Calculated properties

4H-SiC(0001) with one Si–H bond at every outermost Si atom, those unreacted Si-H bonds that were held in place (7 per cell) around the step Si-H* + MoO2Cl2 → Si-MoO2Cl* + HCl, 1.0 nm² cell
functional: finite-field PBEsol
remark: not checked against measurements; each bond is taken as a local mode
sum of the infrared intensities of their stretching vibrations before the step, for light polarized along the surface normal: 87 km/mol

hydroxylated m-HfO2(-111) surface (OH coverage: 2.3 nm⁻² terminal, 2.3 nm⁻² bridging), those unreacted O-H bonds that were held in place (4 per cell) around the step O-H* + ZnEt2 → O-ZnEt* + C2H6, 1.3 nm² cell
functional: finite-field PBEsol
remark: not checked against measurements; each bond is taken as a local mode
sum of the infrared intensities of their stretching vibrations before the step, for light polarized along the surface normal: 104 km/mol

hydroxylated (101) face of α-cristobalite SiO2 with 4.9 OH nm⁻² present as single silanols, those unreacted O-H bonds that were held in place (4 per cell) around the step O-H* + Mo(NMe2)4 → O-Mo(NMe2)3* + HNMe2, 1.6 nm² cell
functional: finite-field PBEsol
remark: not checked against measurements; each bond is taken as a local mode
sum of the infrared intensities of their stretching vibrations before the step, for light polarized along the surface normal: 24 km/mol

H-passivated Si(001)-2×1, those unreacted Si-H bonds that were held in place (14 per cell) around the step H* + H* → H2(g) (with one atom from each of two neighbouring top atoms that aren't dimerised (SiH-H and SiH-H); each site atom also has an outer H), 2.4 nm² cell
functional: finite-field PBEsol
remark: not checked against measurements; each bond is taken as a local mode
sum of the infrared intensities of their stretching vibrations before the step, for light polarized along the surface normal: 182 km/mol

(0001) face of beta-Si3N4 carrying 6.0 OH sites and 6.0 NH sites per nm², those unreacted O-H bonds that were held in place (6 per cell) around the step O-H* + HfCl4 → O-HfCl3* + HCl, 1.5 nm² cell
functional: finite-field PBEsol
remark: not checked against measurements; the product may have lower forms; each bond is taken as a local mode
total IR int. of their str. modes (after step, out-of-plane E-field): 92 km/mol

hydroxyl-bearing (111) face of Y2O3 (bixbyite structure) with 3.1 OH per nm² in bridging sites, those unreacted O-H bonds that were held in place (5 per cell) around the step O-H* + SiMe3(NMe2) → O-SiMe3* + HNMe2, 1.9 nm² cell
functional: finite-field PBEsol
remark: not checked against measurements; the product may have lower forms; each bond is taken as a local mode
total IR int. of their str. modes (after step, out-of-plane E-field): 51 km/mol

TiN(111) with a full layer of O on the sites of the next N layer and H on one O in three, those unreacted O-H bonds that were held in place (3 per cell) around the step O-H* + SiMe3(NMe2) → O-SiMe3* + HNMe2, 0.9 nm² cell
functional: finite-field PBEsol
remark: not checked against measurements; an idealized termination; the product may have lower forms; each bond is taken as a local mode
total IR int. of their str. modes (after step, out-of-plane E-field): 79 km/mol